Calculated properties

PET-OMAD-S (machine-learned potential) predicts that Ti2MoAu (Fm-3m) has a modulus of rigidity (Hill average) of 59.50 GPa, an aggregate Young's modulus Y (VRH) of 160.2 GPa, a c11 of 233.8 GPa, a c12 of 143.5 GPa, a c44 of 71.60 GPa and a VRH Poisson's ratio of 0.346.